CoAg5 [Cmmm] by r²SCAN (remark: not the ground state) -> E_form 0.18 eV/atom
trigonal WCoS2Se2 [P-3m1] by r2SCAN+rVV10 -> E_form -0.39 eV/atom
NbMo3S4Se4 [P-6m2] by rev-vdW-DF2 -> E_form -0.88 eV/atom
hexagonal intermetallic YNiPb [P6_3/mmc] by HSE -> E_form -0.51 eV/atom
hexagonal titanium nickel silicide (TiNi3Si2) [P-6m2] by r²SCAN -> E_form -0.27 eV/atom
trigonal Al3Ga5Te3Se5 [P3m1] by MS2 (remark: doubtful: it includes the strain energy of another functional's geometry) -> E_form -0.54 eV/atom
rhombohedral InPF6 [R-3] by mBEEF -> E_form -2.63 eV/atom
hexagonal silica (SiO2) [P6_222] by SevenNet-0 (machine-learned potential) -> E_form -2.83 eV/atom [measured: SiO2 (alpha, P3121): formation enthalpy -910.94 kJ/mol (298 K)]
orthorhombic intermetallic MnPd2 [Cmcm] by MACE-MPA-0 (machine-learned potential) (remark: not the ground state) -> E_form -0.22 eV/atom
monoclinic intermetallic Li3Au8 [C2/m] by GGA-PBEsol -> E_form -0.35 eV/atom
rhombohedral TaHfCSi [R3m] by GGA-PBEsol -> E_form -0.61 eV/atom
Cd4La3YPd8 [R-3m] by r²SCAN -> E_form -0.71 eV/atom
trigonal ZrNbSTe3 [P3m1] by HSE (remark: doubtful: it includes the strain energy of another functional's geometry) -> E_form -0.85 eV/atom
MgCd3S3Se [Fmmm] by r²SCAN -> E_form -0.91 eV/atom
tetragonal intermetallic TaTiRu3Co3 [P-4m2] by r2SCAN+rVV10 (remark: doubtful: it includes the strain energy of another functional's geometry) -> E_form -0.13 eV/atom
orthorhombic Al5As3Se3 [Pmm2] by r²SCAN -> E_form -0.80 eV/atom
monoclinic Al3In2AsSb4 [Cm] by DFT-LDA (remark: doubtful: it includes the strain energy of another functional's geometry) -> E_form -0.16 eV/atom
orthorhombic Ni3GeSi2 [Pmm2] by PET-OMat-S (machine-learned potential) (remark: doubtful) -> E_form -0.35 eV/atom
rhombohedral Ge7STe6 [R-3m] by HSE (remark: doubtful: it includes the strain energy of another functional's geometry) -> E_form -0.02 eV/atom
monoclinic TeAsI [P2_1/m] by rev-vdW-DF2 -> E_form -0.27 eV/atom
WCu8 [I4/mmm] by r²SCAN -> E_form 0.21 eV/atom
cubic intermetallic LiTiRhSn [F-43m] by PET-OMat-S (machine-learned potential) -> E_form -0.67 eV/atom
tetragonal intermetallic CaIr2Sn7 [I4/mmm] by r2SCAN+rVV10 -> E_form -0.31 eV/atom
hexagonal SrHOF [P6_3mc] by mBEEF (remark: doubtful: it includes the strain energy of another functional's geometry) -> E_form -2.78 eV/atom
cubic TaYMgBaO6 [F-43m] by GGA-PBEsol -> E_form -2.99 eV/atom
trigonal Hf5S6Te4 [P3m1] by PET-OMat-S (machine-learned potential) (remark: doubtful: it includes the strain energy of another functional's geometry) -> E_form -1.26 eV/atom
ReMoS4, sheet by MACE-MPA-0 (machine-learned potential) -> E_form -0.65 eV/atom
rhombohedral Sc2NAs [R-3m] by MACE-MPA-0 (machine-learned potential) -> E_form -1.47 eV/atom
monoclinic intermetallic CuNi3Sn3 [Cm] by HSE (remark: doubtful: it includes the strain energy of another functional's geometry) -> E_form -0.13 eV/atom
tetragonal BiLa4SbS4 [P4/mmm] by GGA-PBEsol -> E_form -1.49 eV/atom
tetragonal titanium chromium nitride (Ti4CrN4) [I4/m] by DFT-LDA (remark: doubtful: it includes the strain energy of another functional's geometry) -> E_form -1.89 eV/atom
HfTi2Si3 [C2/c] by GGA-PBEsol -> E_form -0.85 eV/atom